crystal  case  method  result
otherwise Cl-covered Si(001)-2×1  reaction BH3(g) → BH2* + H* (dissociative adsorption) at the two atoms of one dimer (bare Si and bare Si), 2.36 nm² cell  r2SCAN+rVV10  length of the new B-Si bond in the product 1.95 Å; length of the new H-Si bond in the product 1.49 Å
4H-polytype SiC(0001) otherwise covered by H  reaction BH3(g) → BH2* + H* (dissociative adsorption) at two neighbouring top atoms (bare Si and bare Si), 0.98 nm² supercell  r2SCAN+rVV10  length of the new B-Si bond in the product 2.03 Å; length of the new H-Si bond in the product 1.50 Å
otherwise H-covered Si(001)-2×1  reaction B2H6(g) → BH3* + BH3(g) (dissociative adsorption; one BH3 stays on the Si atom) at the two atoms of one dimer (bare Si and bare P), 2.36 nm² cell  r2SCAN+rVV10  length of the new B-Si bond in the product 2.09 Å